First-principles data

We ran transition-state theory on ωB97M-V//r²SCAN+rVV10 on the reaction [C4H10O3P]H* + Hf(NMe2)4 → [C4H10O3P]Hf(NMe2)3* + HNMe2 (Hf(NMe2)4 = tetrakis(dimethylamido)hafnium) at a full inhibitor layer of butylphosphonic acid (bound by BuPO3H2 + OH* → PC4H10O3* + H2O; 3.3 per nm²) on amorphous HfO2 surface with an OH density of 6.7 nm⁻² (surface cell area 1.19 nm², p = 10 Pa) (remark: not checked against measurements; from a constrained structure, not a true saddle; one patch of a glass that a learned potential made; the separated products may be too high; the top may be a constrained point on the way into the layer; with estimated vibrations) and found that its common logarithm of the net per-site reaction rate in s⁻¹ at 150 °C, competition from other reactions ignored is -2.9, its common logarithm of the net per-site reaction rate in s⁻¹ at 250 °C, competition from other reactions ignored is -3.9 and its common logarithm of the net per-site reaction rate in s⁻¹ at 350 °C, competition from other reactions ignored is -4.5.

When a gain peak (mostly the antisymmetric stretch of H bonded to Ge and Si) in the infrared difference spectrum (after less before, reacting groups only, field normal to the surface, 20 cm-1 line width) of the step H* + H* → H2(g) (with both atoms from the first of two neighbouring top atoms that aren't dimerised (SiH-H and GeH-H); each site atom also has an outer H) on H-covered Si(001)-2×1 (2.4 nm² cell) is calculated with r²SCAN+rVV10 (remark: the product may have lower forms), the band position (harmonic approximation) is 1487 cm⁻¹.

We ran r²SCAN on an H atom (neighbours Zn at 1.66 Å (which has 3 O), Zn at 1.75 Å (3 O); nearest O at 2.79 and 2.95 Å) at interstitial H (charge -1; as H on metal; nearest metals Zn at 1.7 Å, Zn at 1.8 Å, Ga at 3.3 Å, In at 3.5 Å and In at 3.6 Å) in amorphous InGaZnO4 of low density (5.24 g/cm³) (remark: such values missed their lab check, which had only other elements; a learned potential made the glass; usually not the lowest form at this charge; includes a lasting rearrangement of the glass) and found that its quadrupolar coupling C_Q(²H) is 0.080 MHz and its EFG tensor asymmetry is 0.02.

We ran DD-PBE0 on HSE06 geometries on a C_Si-H_i pair in beta-silicon nitride (charge 0, spin 1/2, about Cs symmetry, nucleus: Si with 4 N at 1.72 to 1.77 Å, 2.72 Å from the atom with the most spin, mean of 2 alike) (remark: this charge is never the stable one) and found that its Voronoi atomic spin population ρ is 0.009 electrons.

We ran r²SCAN on Re_In in bixbyite indium oxide (Ia-3) (24d site, 6-fold O coordination, mean distance 2.19 Å) (remark: a lower state may be missing; the spin is unsure) and found that its no. of unpaired electrons for defect charge +4 is 0.0, its no. of unpaired electrons for defect charge +3 is 1, its no. of unpaired electrons for defect charge +2 is 2, its m_loc(Re), q = +3, PAW-sphere projection is 0.80 μB and its m_loc(Re), q = +2, PAW-sphere projection is 1.60 μB.

We ran ωB97X-D3(BJ) on gaseous TiCl2Br⁻ (triplet, anion of: bromodichlorotitanium) and found that its maximum Hirshfeld spin population ρ_s(Cl) is 0.04 and its Hirshfeld spin population ρ_spin(Br) is 0.06.

We ran LAK on r²SCAN geometries on an O atom (bonded to 2 In, 1 Ga and 1 Zn; 3.35 Å from the defect) at an O vacancy (charge 0; the missing O was bonded to 1 In, 1 Ga and 1 Zn; nearest metals Zn at 1.5 Å, Ga at 1.7 Å, In at 2.7 Å, Zn at 3.2 Å and Zn at 3.4 Å) in amorphous multicomponent oxide with In, Ga and Zn cations in a mole ratio of 5:1:6 (remark: such values missed their lab check; a learned potential made the glass; it may ionize in a larger cell) and found that its ¹⁷O quadrupolar coupling constant C_Q is 2.00 MHz.

When an O atom (neighbours Ga at 1.85 Å (which has 3 O), In at 2.17 Å (6 O), In at 2.22 Å (6 O); 3.18 Å from the defect) at an O vacancy (charge +1; the missing O was bonded to 2 In, 1 Ga and 1 Zn; nearest metals Ga at 1.8 Å, In at 2.2 Å, In at 2.6 Å, Zn at 2.7 Å and Ga at 3.7 Å) in amorphous multicomponent oxide with In, Ga and Zn cations in a mole ratio of 3:1:2 is calculated with HSE06 on r²SCAN geometries (remark: not checked against measurements; a learned potential made the glass; it may ionize in a larger cell; this form is never the stable one in HSE06), the A_iso(¹⁷O) is -47.6 MHz, the principal ¹⁷O HFCC (smallest in magnitude) is -36.8 MHz, the principal ¹⁷O HFCC (middle in magnitude) is -37.5 MHz and the ¹⁷O hyperfine tensor eigenvalue of greatest magnitude is -68.6 MHz.